{"compound": "an N dangling bond (backed by two Si and one Ga) with added F near the interface of Si3N4 on the polar faces of Al0.25Ga0.75N", "system": "1.1 Å into the amorphous Si3N4 from interface 1, the metal face, (0001), of Al0.25Ga0.75N against Si3N4", "method": "DFT-r2SCAN", "remark": "one site in one model; a lower structure may be missing; the passivant doesn't stay bonded at the defect; the defect moves or rebonds away from this site; the same calculation in HSE06 missed its lab check", "(-1/-2) charge transition level above the VBM of Al0.25Ga0.75N [eV]": 1.98}
{"compound": "hydroxylated α-Al2O3(0001), with 15.3 bridging OH per nm²", "system": "reaction O-H* + GeBr4 → O-GeBr3* + HBr (first ligand exchange), 1.37 nm² cell", "method": "RPBE//r²SCAN+rVV10", "remark": "not checked against measurements", "E(pre-reaction complex) − E(surface) − E(gas-phase reactant) [eV]": 0.22, "reaction energy with reactants and products at infinite separation [eV]": 1.25, "net energy change from isolated reactants to isolated products at the most favorable site examined [eV]": 1.20}
{"compound": "(0001) surface of AlN with an F : top-Al ratio of 3 : 4, loaded with 6.0 HF/nm²", "system": "reaction HF(g) → HF(surface, split or whole), cell area 1.00 nm²", "method": "HSE06//r²SCAN+rVV10", "remark": "not checked against measurements; a rebuilt layer, which a real surface needn't reach; the polar slab has an unscreened field", "avg. reaction energy, zero to current coverage [eV]": -1.98, "average ΔE of reaction over the coverage range from 4.0 per nm² to the present coverage [eV]": -1.84}
{"compound": "gaseous Ni(CO)2(PMe3)", "system": "name: dicarbonyl(trimethylphosphine)nickel", "method": "binary-encounter-Bethe (BEB) theory on G0W0 levels//ωB97X-D3(BJ)", "remark": "not checked against measurements", "electron-impact ionization rate constant (Maxwellian EEDF, T_e = 2 eV) [m³/s]": 1.1e-15, "electron-impact ionization rate constant (Maxwellian EEDF, T_e = 3 eV) [m³/s]": 6e-15, "electron-impact ionization rate constant (Maxwellian EEDF, T_e = 5 eV) [m³/s]": 3.2e-14, "electron-impact ionization rate constant (Maxwellian EEDF, T_e = 10 eV) [m³/s]": 1.6e-13}
{"compound": "HfCp2Cl2 adsorbed on hydroxylated monoclinic ZrO2(-111), with 4.5 bridging OH per nm²", "system": "0.75 intact molecules per nm²", "method": "r²SCAN+rVV10", "remark": "not checked against measurements; partly dissociated, with a bond stretched by over 18%; at best metastable, as a reacted form is lower in r2SCAN+rVV10; a bond of the surface opens", "E_ad (negative values indicate attraction to the surface) [eV]": -1.74}
{"compound": "a regular Ga-O bond near the interface of amorphous SiO2 on β-Ga2O3(-201)", "system": "0.0 Å into the β-Ga2O3 from interface 1, total charge 0, reaction: Ga-O + NH3 → Ga-NH2 + H-O", "method": "r²SCAN+rVV10", "remark": "one path at one site in one model; not checked against measurements", "E_a (forward) [eV]": 0.72, "E_a,rev [eV]": 0.37, "reaction energy [eV]": 0.35}
{"compound": "amorphous SiO2 with one OH group per six Si atoms (Si36O75H6 model)", "system": "reaction Si-O + HBr → Si-Br + H-O of one molecule with one Si-O bond, for one representative 1.61 Å Si–O bond, attacked Si coordinated by 4 O, leaving O by 2 Si, Si–O–Si angle 170°", "method": "r²SCAN+rVV10", "remark": "barely checked against measurements; the glass is a bond-switching model; probably about 0.2 eV too low, to judge by coupled cluster on molecules; the attacked bond doesn't fully break; a higher saddle may lie on the way", "transition-state energy relative to the gas-phase molecule and pristine glass [eV]": 1.82, "activation barrier ΔE‡ referenced to the molecule's most stable precursor state at the bond [eV]": 2.05}
{"compound": "non-crystalline In-Ga oxide of metal composition In:Ga = 2:1", "system": "O atom (bonded to 3 In and 1 Ga; 2.60 Å from the defect) at interstitial H (charge +1; as a hydroxyl; nearest metals In at 2.6 Å, In at 2.6 Å, In at 2.8 Å, Ga at 2.8 Å and Ga at 3.0 Å)", "method": "DFT-r2SCAN", "remark": "such values missed their lab check; a learned potential made the glass", "¹⁷O C_Q [MHz]": -2.16, "asymmetry parameter η of the electric field gradient tensor": 0.46}
{"compound": "4H-silicon carbide", "space_group": "P6_3mc", "system": "pair made of antisite C on the Si sublattice and a N-for-C substitution, 4H polytype, charge 0, spin 1/2, on the hexagonal site of C and the quasi-cubic site of Si, about Cs symmetry, nucleus: C with 1 C at 1.57 Å and 3 Si at 1.90 to 1.95 Å, 1.57 Å from the atom with the most spin, mean of 2 alike", "method": "DFT-HSE06", "smallest-magnitude principal value of the ¹³C hyperfine tensor [MHz]": -16.6, "¹³C hyperfine principal value A_2 (intermediate in magnitude) [MHz]": -21.9, "¹³C hyperfine tensor eigenvalue with the largest absolute value [MHz]": -23.8, "core spin-polarisation contribution to the ¹³C Fermi contact term [MHz]": 0.59}
{"compound": "the reaction Ru(cyclo[CCHCHCHCH])* → Ru* + cyclo[CCHCHCHCH]* on Ru/Si-terminated CsCl-type RuSi(110) precovered with 14.4 Si per nm²", "system": "0.97 nm² cell", "method": "RPBE//rev-vdW-DF2", "remark": "the surface itself rearranges; the layer rearranges into a higher form than its reference, and a lower one may exist; an adsorbed state may be short-lived; only an estimate, as no saddle converged", "energy barrier for the surface reaction from the adsorbed initial state [eV]": 1.97}
{"compound": "gas-phase reaction MoCl5 + SiF(OSiH3)3 → MoCl4F + SiCl(OSiH3)3", "system": "second reactant: a molecular model of a fluoride; surface modeled: silica", "method": "ωB97X-D3(BJ)", "molar reaction entropy Δ_rS at T = 298 K and p = 1 bar [J/(mol K)]": 8.6}
{"compound": "dinickel silicide", "space_group": "Pnma", "system": "Br diffusing interstitially, kick-out configuration with Br in place of Si at the energy minimum, transport along the fastest axis [001], 1 bar Br2 atmosphere, hypothetical dilute solution with no compound forming", "method": "PBEsol + harmonic transition-state theory on rescaled r²SCAN geometries and vibrations", "remark": "not checked against measurements; the whole cell distorts with the interstitial, so it may depend much on the cell's size; the small cell strains the interstitial, raising its energy; the small cell strains the saddle, raising its energy; the whole cell distorts at a saddle, so it may depend much on the cell's size; one saddle of the network is mostly a move of host atoms, with an assumed prefactor; an unconverged hop may be higher; a lower path may have been missed", "log10 P (permeability in atoms/m/s, T = 100 °C)": -90.8, "log10 P (permeability in atoms/m/s, T = 400 °C)": -42.7, "log10 P (permeability in atoms/m/s, T = 800 °C)": -20.3}
{"compound": "a single W adatom on Ta(110) with Pb in a quarter of its top layer", "method": "RPBE", "remark": "the same calculation in r2SCAN+rVV10 missed its lab check on metal adatoms; the adatom is metastable, as it's lower once it enters or rearranges the surface; the added element's arrangement is assumed", "adsorption energy relative to the free atom (negative = bound) [eV]": -5.193}
{"compound": "hydroxylated monoclinic HfO2(001), with 7.6 bridging OH per nm²", "system": "F atom (bonded to Mo; F-Mo 1.85 Å; one of 3 alike) of intact adsorbed MoF6, coverage 0.95 per nm²", "method": "r²SCAN on r²SCAN+rVV10 geometries", "remark": "at best metastable, as a reacted form is lower", "ground-state q_Bader(F) [e]": -0.53, "CLS_max − CLS_min for F 1s over like atoms (initial state) [eV]": 0.60}
{"compound": "reaction Co(tmeda)Cl2* → CoCl2* + tmeda* on Co/Si-terminated CoSi(100) precovered with 6.4 Cl per nm²", "system": "1.56 nm² cell, tmeda: tetramethylethylenediamine", "method": "harmonic transition-state theory on rev-vdW-DF2", "remark": "this method missed its lab check on clean surfaces' barriers; the barrier may be far too high, as the path may not begin at the reactant's lowest pose; only an estimate, as no saddle converged; may be too fast, as any rise to the separated fragments isn't counted", "log10 k_fwd (s⁻¹) at 200 °C": 6.2, "log10 k_fwd (s⁻¹) at 300 °C": 7.4, "log10 k_fwd (s⁻¹) at 400 °C": 8.3}
{"compound": "rhodium metal", "space_group": "Fm-3m", "system": "substitutional Ar (Rh site) at the 1/2⟨110⟩ dislocation of edge character, dislocation with b = 1/2⟨110⟩ lying along ⟨112⟩ in the (111) slip plane, defect–image distance 9.3 Å along the line", "method": "r²SCAN on PBEsol geometries", "remark": "this method missed its lab check in other metals", "dislocation binding energy E_b (E_b > 0 means attraction) [eV]": 1.56}
{"compound": "N on O's site with added F near the interface of amorphous Al2O3 on amorphous InGaZnO4", "system": "2.5 Å into the amorphous InGaZnO4 from interface 1", "method": "DFT-r2SCAN", "remark": "one site in one model; the glass itself may hold the carrier; includes a wider rearrangement of the stack; an unsure charge correction; the same calculation in HSE06 missed its lab check", "E_t − E_v (+4/-2), a-InGaZnO4 [eV]": 1.18}
{"compound": "non-crystalline In-Zn oxide of metal composition In:Zn = 1:5", "system": "O atom (bonded to 1 In and 3 Zn at 1.98 to 2.17 Å), pristine, quenched model 3", "method": "HSE06 on r²SCAN geometries", "remark": "such values missed their lab check; a learned potential made the glass", "¹⁷O C_Q [MHz]": 1.40}
{"compound": "amorphous As2Se3 network", "system": "one NO molecule, lowest-energy interstitial site of one cell, centre 2.76 Å from the nearest pristine host atom, shortest contact with the host N···Se 2.90 Å, static configuration", "method": "r²SCAN+rVV10", "remark": "a learned potential made the glass; the search can miss sites where the gas takes an electron or reacts", "highest harmonic frequency from the guest-only partial Hessian [cm^-1]": 1820, "guest harm. vib. freq. (2nd highest, glass fixed) [cm^-1]": 230, "rigid-host harmonic frequency ω of guest mode 3 (in descending order of frequency) [cm^-1]": 180, "4th largest harmonic wavenumber of the guest species with the host immobilized [cm^-1]": 150, "5th largest harmonic wavenumber of the guest species with the host immobilized [cm^-1]": 90, "6th largest harmonic wavenumber of the guest species with the host immobilized [cm^-1]": 60}
{"compound": "the aqueous equilibrium [Ru(H2O)6]²⁺ + Br⁻ ⇌ [RuBr(H2O)5]⁺ + H2O", "method": "DLPNO-CCSD(T)/CBS//B3LYP-D4 plus ωB97M-V/SMD solvation with no outer waters", "remark": "the same calculation in ωB97M-V/SMD missed its lab check; the method's mean absolute error on like measurements is 9.5 log units", "base-10 logarithm of the binding constant K at 25 °C": 9.8}
{"compound": "gas-phase protolysis SiH3N(CH3)2 + CH3CH(CH3)OH → SiH2(N(CH3)2)(OCH(CH3)2) + H2", "method": "transition-state theory with Eckart tunneling on ωB97M-V//ωB97X-D3(BJ)", "remark": "this method missed its lab check on rates", "log₁₀ reaction probability per collision (100 °C, high-pressure limit)": -21.4, "log₁₀ reaction probability per collision (200 °C, high-pressure limit)": -18.4, "log₁₀ reaction probability per collision (300 °C, high-pressure limit)": -16.5, "log₁₀ reaction probability per collision (400 °C, high-pressure limit)": -15.0}
{"compound": "a-In–Ga–Zn–O with cation ratio In:Ga:Zn = 2:1:1", "system": "O vacancy holding two H (charge +2)", "method": "DFT-r2SCAN", "remark": "not checked against measurements; a learned potential made the glass; without the cell's charged background, about 0.2 eV higher per unit of positive charge; with the core hole its sign may differ; some sites include a lasting rearrangement of the glass", "site-averaged initial-state chemical shift of the O 1s binding energy (mean for O up to 4 Å from the defect, OH groups excluded, relative to their own defect-free values, 8 defect sites) [eV]": 0.17, "initial-state O 1s binding energy shift (averaged over non-hydroxyl O within 4 Å of the defect, relative to the same atoms in the defect-free structure, minimum of 8 sites) [eV]": 0.06, "initial-state O 1s binding energy shift (averaged over non-hydroxyl O within 4 Å of the defect, relative to the same atoms in the defect-free structure, maximum of 8 sites) [eV]": 0.27}
{"compound": "solid Sr(C13H22N)2 (C13H22N has SMILES Cc1c(C)c(CCN(C)C)[c-](C)c1C)", "system": "hypothetical molecular crystal isostructural with its barium counterpart, space group R-3c, 6 formula units per primitive cell", "method": "PBE0-D4//rev-vdW-DF2", "remark": "the same calculation in rev-vdW-DF2 missed its lab check on differences between like compounds", "static energy of sublimation ΔE_sub, phonons and molecular vibrations excluded [kJ mol⁻¹]": 129.5, "latent heat of sublimation at 298 K, estimated by subtracting 2RT from the static energy [kJ mol⁻¹]": 124.6, "D4 vdW part of the vibrationless sublimation energy [kJ mol⁻¹]": 138.5}
{"compound": "pristine Ir(111) slab", "system": "band of the skeletal bend at CH bonded to two C and Ru (mixed with the bend of CH bonded to two C and Ir; skeletal bend at Ru bonded to five C and three Ir; the higher in wavenumber of 2 such; 2 modes per cell) at the reacting site after the step RuCp2 → Ru(C5H5)* + C5H5*, simulation cell of 1.0 nm²", "method": "DFT-PBEsol", "remark": "such values missed their lab check in r2SCAN+rVV10; the product may have lower forms", "intensity-weighted mean harmonic frequency [cm^-1]": 795}